First-principles data

HISS gives C on O's site with added H near the interface of amorphous SiO₂ on amorphous InGaZnO₄ (model 2) (3.7 Å into the amorphous InGaZnO4 from interface 1) (remark: one site in one model; one charge is only metastable; the glass itself may hold the carrier; includes a wider rearrangement of the stack; an unsure charge correction; the same calculation in HSE06 missed its lab check) a trap energy E_T − E_V for the +3/+2 transition, with respect to the a-InGaZnO₄ valence band of 3.66 eV.

HSE06 gives V_O near the a-Al₂O₃/a-InGaZnO₄ interface (1.2 Å into the amorphous Al2O3 from interface 1) (remark: one site in one model; one charge is only metastable; the defect moves or rebonds away from this site; includes a wider rearrangement of the stack; a lower structure may be missing; this method missed its lab check) a trap energy E_T − E_V for the +2/+1 transition, with respect to the a-InGaZnO₄ valence band of 4.45 eV and a trap energy E_T − E_V for the +2/0 transition, with respect to the a-InGaZnO₄ valence band of 3.41 eV.